Crystal & Symmetry & System & Method & Remark & Result \\
\hline
Ca + Co system (two neutral atoms in free space) & - & head-on impact, CM-frame energies, lowest electronic state obtained & scalar-relativistic LDA & not checked against measurements & closest-approach distance at 1000 eV 0.502 Å; closest-approach distance at 3000 eV 0.3355 Å \\
alpha-aluminium oxide & - & P substitutional on O, total magnetic moment 0 μB for q = +5 and 1 μB for q = +4 & DFT-r2SCAN & it has rearranged away from the named sites; an unsure charge correction; such values missed their lab check & ΔE_rel at q = +5, initial geometry q = +4 1.29 eV; Huang–Rhys S of the final charge state +5 after a vertical transition at the geometry of charge state +4 20; ħΩ (charge +5, +5/+4 configuration coordinate) 55 meV; ΔE_rel at q = +4, initial geometry q = +5 1.26 eV; Huang–Rhys S of the final charge state +4 after a vertical transition at the geometry of charge state +5 19; ħΩ (charge +4, +5/+4 configuration coordinate) 57 meV \\
adsorbate-free Ru(0001) & - & C atom (bonded to 3 H and C) of intact adsorbed BuNH2, 0.99 nm⁻² coverage & r2SCAN ΔSCF on r2SCAN+rVV10 geometries & its lab check passed, but had no case like this & C 1s core-level binding energy relative to EF (calibrated against one experimental peak) 284.57 eV \\
p(2×2)-reconstructed clean Si(100) with buckled dimers & - & one impact of a neutral 25 eV Ar atom, incident along the normal, aimed at a point 0.1 Å from the middle of the widest gap between the top atoms, on a line that passes 2.00 Å from Si 1.4 Å below the top and 0.10 Å from Si 2.7 Å below the top, slab at 0 K, depths below the host's highest atom, negative above it & r2SCAN molecular dynamics & the slab is thin for this impact; one trajectory, not a mean & projectile depth at 36 fs 1.30 Å; projectile depth at 50.5 fs 1.71 Å; projectile depth at 214.5 fs 2.89 Å; projectile depth at 382.5 fs 1.62 Å; projectile depth at 547.5 fs -0.21 Å; projectile depth at 682.5 fs -2.75 Å \\
shorted MIM capacitor with a wurtzite AlN(0001) dielectric and W(111) electrodes & - & 8 cation layers, mismatch taken up by straining the bcc W, abrupt interfaces, no domain walls & r2SCAN+rVV10 & this method missed its lab check; includes any change in the interface's bonding & ΔΦB for electrons (P away from electrode − P toward electrode) 0.24 eV; change in electron barrier height on polarisation reversal (away from the electrode minus towards it, rescaled to a thick film) 0.24 eV; λ_eff of the electrode/film interface 0.008 Å \\
Pd_Se in free-standing monolayer 2H-MoSe2 & - & - & DFT-HSE06 & a hybrid suits the metal reservoir poorly; not checked against measurements & formation energy when neutral (from fcc Pd and solid Se) 2.29 eV \\
clean NiAl(110) surface & - & Cl atom (bonded to B, and to Al of the surface; one of 2 alike) of intact adsorbed BCl3, 1.08 nm⁻² coverage & r2SCAN ΔSCF on r2SCAN+rVV10 geometries & its lab check passed, but had no case like this & Cl 2p3/2 core-level binding energy relative to EF (calibrated against one experimental peak) 199.03 eV \\
quartz (silicon dioxide) & P3_221, no. 154 & Sc substitutional on Si, minimum-energy configuration at every charge state & DFT-HSE06 & the supercell may bias an open shell's anisotropy; not checked against measurements & ΔEf (q = 0) at a hydrostatic volume change ΔV/V0 = -1.5% 70 meV; ΔEf (q = 0) at a hydrostatic volume change ΔV/V0 = +1.5% -67 meV; formation enthalpy change of the defect in charge state 0 with -2% equibiaxial strain in the (001) plane 188 meV; formation enthalpy change of the defect in charge state 0 with +2% equibiaxial strain in the (001) plane -188 meV; ΔE_form (-1% strain, uniaxial stress ∥ [100], q = 0, most stable orientation) -6 meV; ΔE_form (+1% strain, uniaxial stress ∥ [100], q = 0, most stable orientation) -73 meV \\
HMe-amd adsorbed on Al/Co-terminated CoAl(110) & - & HMe-amd: N,N'-dimethylacetamidine & rev-vdW-DF2 & this method missed its lab check & adsorption energy ΔE_ads (exothermic negative) -1.85 eV; E_f [CH4(g)/NH3(g)/H2(g) reference] 2.69 eV \\
HfRuSi & P-62m & r2SCAN structure & LAK + Boltzmann transport with a constant mean free path & the same calculation in r2SCAN missed its lab check; so anisotropic that a polycrystal's value can lie far from the mean & ordinary RH at 295 K (H ∥ a, low-field limit, negative if electron-like) -3.40 ×10⁻¹⁰ m³/C; weak-field ordinary Hall constant at 295 K for a c-axis field (positive if hole-like) -8.50 ×10⁻¹⁰ m³/C; orientationally averaged weak-field ordinary Hall coefficient at 295 K -5.10 ×10⁻¹⁰ m³/C \\
amorphous gallium-zinc oxide (1:2 Ga:Zn) & - & O atom (bonded to 4 Zn at 1.91 to 2.07 Å), defect-free, melt-quenched sample 1 & LAK on r2SCAN geometries & such values missed their lab check; a learned potential made the glass & C_Q (e²qQ/h) of ¹⁷O 2.08 MHz \\
Ni + La system (two neutral atoms in free space) & - & head-on impact, CM-frame energies, lowest electronic state obtained & scalar-relativistic CCSD(T) & not checked against measurements; less sure, as one determinant describes the pair poorly & closest-approach distance at 100 eV 1.069 Å \\